Computed values

We ran DFT-r2SCAN on ZnPt$_{2}$Sc (space group #139) and found that its single-crystal elastic constant C11 is 232 GPa, its single-crystal elastic constant C12 is 151 GPa, its single-crystal elastic constant C13 is 138 GPa, its single-crystal elastic constant C33 is 250 GPa, its single-crystal elastic constant C44 is 85.1 GPa and its single-crystal elastic constant C66 is 117 GPa.
We ran r2SCAN+rVV10 on C$_{5}$H$_{11}$NO$_{5}$S (space group #2) and found that its single-crystal elastic constant C45 is -2.2 GPa, its single-crystal elastic constant C46 is -0.3 GPa and its single-crystal elastic constant C56 is 0.9 GPa.
We ran DFT-r2SCAN on Ag$_{11}$La$_{3}$ (space group #71) and found that its ε″ (interband, 0.5 eV) is 104, its ε″ (interband, 0.75 eV) is 51, its ε″ (interband, 1 eV) is 35, its ε″ (interband, 1.25 eV) is 27, its ε″ (interband, 1.5 eV) is 22 and its ε″ (interband, 2 eV) is 12.
When Ti$_{4}$AgSe$_{8}$ (space group #216) is calculated with DFT-r2SCAN, the 4d orbital population per Ag atom (occupied states) is 9.7, the DOS-weighted average of E − E$_{F}$ over occupied Ag 4d states is -4.17 eV, the 3d orbital population per Ti atom (occupied states) is 2.6, the DOS-weighted average of E − E$_{F}$ over occupied Ti 3d states is -2.93 eV, the 4p orbital population per Se atom (occupied states) is 4.6 and the DOS-weighted average of E − E$_{F}$ over occupied Se 4p states is -3.18 eV.
We ran r2SCAN+rVV10 on ULi$_{2}$I$_{6}$ (space group #162) and found that its magnitude of the U spin magnetic moment with spin-orbit coupling is 1.93 μB.
We ran DFT-r2SCAN on SnCuNb$_{2}$ (space group #123) and found that its ΔE$_{f}$ is -0.09 eV/atom.
When SnNiHf$_{2}$ (space group #11) is calculated with DFT-r2SCAN, the electronic density of states N(E$_{F}$) with SO coupling is 0.61 per eV per atom.
We ran r2SCAN+rVV10 on La$_{4}$GePTe$_{2}$ (space group #10) and found that its calculated E$_{gap}$ with SO coupling is 0.00 eV.